| crystal | system | method | remark | H(298 K) − ΣH(free reactants, 298 K) [kJ mol⁻¹] |
|---|---|---|---|---|
| reactant complex (RC) for MoOF4 + C6H5OH → MoO(OC6H5)F3 + HF in the gas phase | singlet; second reactant: a molecular model of a phenolic hydroxyl; surface modeled: an oxidised carbon mask, or a resist | PBE0-D3(BJ)//ωB97X-D3(BJ) | not checked against measurements | -52.5 |
| an intermediate of the gas-phase oxidative addition RhCl(PF3) + SiH2Cl2 → RhH(SiHCl2)Cl(PF3) | triplet, with both the old and the new bonds | ωB97M-V//ωB97X-D3(BJ) | not checked against measurements | -50.9 |
| product complex of the vapor-phase ligand redistribution HfCl4 + Zn(C2H5)2 → Hf(C2H5)Cl3 + Zn(C2H5)Cl | multiplicity: singlet | ωB97M-V//ωB97X-D3(BJ) | not checked against measurements | -49.7 |
| product complex in the Co(SiH3)(CO)3 + SiH3CH2CHCH2 silylation channel of the gas-phase Co(CH2CHCH2)(CO)3 + Si2H6 reaction | multiplicity: singlet | ωB97M-V//ωB97X-D3(BJ) | not checked against measurements | -65.7 |
| the reactant complex of the gas-phase protolysis Ni(tmeda)Cl2 + HCOOH → Ni(tmeda)(HCOO)Cl + HCl | triplet; tmeda: tetramethylethylenediamine | PW6B95-D3(BJ)//ωB97X-D3(BJ) | not checked against measurements | -62.2 |
| reactant complex of the gas-phase abstraction Cu(acac)2 + OH → Cu(CH3C(O)CHC(CH2)O)(acac) + H2O | triplet; acac: acetylacetonate | ωB97M-V//ωB97X-D3(BJ) | not checked against measurements | -55.2 |
| the product complex of the gas-phase reaction Si(CH3)2(N(CH3)2)2 + Si(NH2)4 → Si(CH3)2(NH2)(N(CH3)2) + Si(NH2)3(N(CH3)2) | singlet; second reactant: a molecular model of an amino group; surface modeled: silicon nitride | PBE0-D3(BJ)//ωB97X-D3(BJ) | not checked against measurements | -32.5 |
| an intermediate of the gas-phase ligand exchange MoCp(CO)2(NO) + AlCl3 → MoCl(CO)2(NO) + AlCpCl2 | singlet, with both the old and the new bonds | PBE0-D3(BJ)//ωB97X-D3(BJ) | not checked against measurements | -30.4 |